When Li₂VF₅ (C2/c) is calculated with r²SCAN+U, the shear modulus G is 30 GPa and the tensile modulus is 77 GPa.
We ran r²SCAN on Cu₄ZrSe₄ (P2/m) and found that its total magnetic moment per atom is 0.00 Bohr magnetons per atom.
We ran r²SCAN on a (100) slab of Co₂₅Al₄ (I-43m) and found that its surface formation energy is 2.21 J m-2.
When BiSb₃Se₆ (P2₁/m) is calculated with r²SCAN+rVV10, the total magnetic moment per atom is 0.00 Bohr magnetons per atom.
We ran r²SCAN+DMFT at 600 K, paramagnetic on ZnNi9O10 (P-1) and found that its maximum DMFT instantaneous local moment √⟨m_z²⟩ is 1.91 μ_B, its largest long-time local moment (z component, paramagnetic DMFT) is 1.88 μ_B and its PM-phase electronic gap within DMFT is 4.59 eV.
We ran r²SCAN+rVV10 on a (21-31) slab of K₃B₆O₁₀Br (R3m) (remark: perhaps lowered by a distortion) and found that its surface formation energy is 0.83 J m-2.
We ran r²SCAN on a (201) slab of KY₅S₈ (C2/m) and found that its surface formation energy is 0.48 J m-2.
When MnPt₂Al₄ (R-3m) is calculated with r²SCAN, the formation energy from the elements is -0.89 eV/atom.
When ZrFe₄Si₂ (Pnnm) is calculated with r²SCAN, the density ρ is 6.55 g/cm3, the energy above the lowest-energy combination of other phases is 19 meV atom⁻¹, the cohesive energy per atom is 5.22 eV/atom and the density of states at the Fermi level is 0.53 per eV per atom. When ZrFe4Si2 (P42/mnm) is measured, the density is 6.63 g/cm³.
When NbTe3 (Cmcm) is calculated with optB86b-vdW, the total magnetic moment per atom is 0.00 Bohr magnetons per atom.
We ran spin-polarised G₀W₀@HSE06 on Mg₃VO₄ (P2/c) and found that its E(lowest unoccupied d) − E_CBM (G₀W₀/HSE06) is 1.72 eV.
When K₂Ti₂O₅ (potassium dititanate) (C2/m) is calculated with derived from r²SCAN and from AFQMC on cohesion (with the RPA's size correction), the E_coh/V (AFQMC) is 0.3585 eV/Å³.
When a (010) slab of NbNi (Cmcm) (nonmagnetic calculation) is calculated with r²SCAN, the work function Φ is 3.62 eV.
We ran r²SCAN on LaPu₂O₆ (Immm) and found that its formation energy from the elements is -3.46 eV/atom.
When SrTi₂O₅ (Cmcm) is calculated with r²SCAN+U, the total magnetic moment per atom is 0.00 Bohr magnetons per atom.
When Zr₂ZnN (P6₃/mmc) is calculated with r²SCAN, the computed band gap is 0.00 eV.
When YMoC2 (Pnma) is calculated with r²SCAN+DMFT at 600 K with a fixed double counting, the relative DMFT spectral weight of the magnetic ions at the poorer gap edge (taken as 0 for no gap or a gap set by a wide band) is 0.00 %.
We ran r²SCAN+U on NiMnF₆ (R-3) and found that its formation energy from the elements is -2.46 eV/atom.
We ran r²SCAN+DMFT at 600 K with U = 6 eV, J = 0.42 eV and a fixed double counting, paramagnetic on Mn₅B₆ (Cmmm) (u: 6.0, j: 0.42, double counting: fixed, bands: r2scan, kelvin: 600) and found that its computed paramagnetic-phase band gap from dynamical mean-field theory is 0.0 eV and its largest long-time local moment (z component, paramagnetic DMFT) is 0.64 μ_B.
We ran r²SCAN on a (113) slab of MnFe₄ (Fmmm) and found that its surface formation energy is 2.26 J m-2.
We ran r²SCAN on TiNbB₂ (Amm2) and found that its cell volume per atom is 11.0 Å³/atom.
When ThNi₅Ge₂ (Immm) (nonmagnetic calculation) is calculated with r²SCAN, the density ρ is 9.70 g/cm3, the cohesive energy per atom is 5.03 eV/atom and the density of states at the Fermi level is 0.892 per eV per atom.
We ran r²SCAN on MnFeP₂ (P2₁/m) and found that its total magnetic moment per atom is 0.00 Bohr magnetons per atom.
When pyrite-type silicon diphosphide (Pa-3) is calculated with derived from the RPA on formation and cohesion (on r²SCAN's orbitals), the compound formation energy per phosphorus atom in the random phase approximation is -0.24 eV.